{"formula": "monoclinic ZrO2", "sg": "P21/c", "case": "Cl on O's site next to Ga on Zr's site, charge +1, spin 1/2, on the O site with 3 Zr at a mean 2.09 Å, about C1 symmetry, nucleus: Zr with 7 O at 2.06 to 2.37 Å, 2.11 Å from the atom with the most spin", "xc": "DD-PBE0 on HSE06 geometries", "remark": "this charge is never the stable one", "quadrupole interaction constant eQV_zz/h for zirconium-91 [MHz]": -33.6, "spin density integrated over the atom's Voronoi cell [electrons]": -0.006}
{"formula": "ordered Hf₀.₅Zr₀.₅O₂", "sg": "Pc, monoclinic", "case": "F on the O site paired with Y on the Hf site, polar orthorhombic phase, Hf and Zr in alternate (001) planes, charge -1, spin 1/2, on the O site with 1 Hf and 2 Zr at a mean 2.11 Å, about C1 symmetry, nucleus: Zr with 7 O at 2.07 to 2.21 Å, 3.31 Å from the atom with the most spin", "xc": "PBEsol on HSE06 geometries", "remark": "not checked against measurements; this charge is never the stable one", "quadrupole interaction constant eQV_zz/h for zirconium-91 [MHz]": 14.1}